Calculated properties

r²SCAN ΔSCF on r²SCAN+rVV10 geometries predicts that a surface Si atom (bonded to 3 Si, and to S of the adsorbate; 0.2 Å above the adsorbate-free surface's top heavy atom) beside reacted EtSH (split into C2H5S (on Si) and H (on Si)) on bare Si(111), with adatoms and rest atoms (2×2) (coverage 0.65 per nm²) (remark: its lab check passed, but had no case like this; the real surface's full reconstruction is left out; other products may be lower) has a Si 2p3/2 BE (vs. E_vac of the adsorbate-free surface, one-point calibration to experiment) of 104.74 eV, a Si 2p3/2 chemical shift referenced to the substrate's own Si 2p3/2 line of 0.66 eV, a Si 2p3/2 BE shift from the substrate line (initial-state part only) of 0.67 eV and a final-state term of ΔE_B(Si 2p3/2) relative to the substrate peak of -0.01 eV.
r²SCAN+rVV10 predicts that the band of the free O-H stretch of hydrogen-bonded OH2 bonded to Mg (one mode per cell) at the reacting site before the step Mg-O-H* + Hf(NMe2)4 → Mg-O-Hf(NMe2)3* + HNMe2 (earlier: MgCp2 binds at O-H and loses Cp as CpH, then H2O replaces the grafted group's Cp with OH, releasing CpH) on hydroxylated (101) face of α-cristobalite SiO2 with 4.9 OH nm⁻² present as single silanols (1.6 nm² cell) (remark: other bonds also changed, which the equation doesn't show) has an average interatomic distance in the bonds that stretch of 0.961 Å and a Cartesian spring constant between the bonded atoms along the internuclear axis of 49.8 eV/Å².